Calculated properties

F₇InLuSc (space group Amm2, No. 38) by HSE06 -> calculated band gap 5.02 eV